1. AlEt3 adsorbed on Ir(111), with a quarter layer of O in fcc hollows (2×2), intact molecule, surface coverage 0.98 nm^-2: r2SCAN+rVV10 (remark: at best metastable, as a reacted form is lower in r2SCAN+rVV10) shortest bond from adsorbate H to surface Ir 1.93 Å, shortest bond from adsorbate Al to surface O 1.86 Å, largest change in C-H bond length on adsorption 0.060 Å, largest change in Al-C bond length on adsorption 0.041 Å, largest change in C-C bond length on adsorption -0.025 Å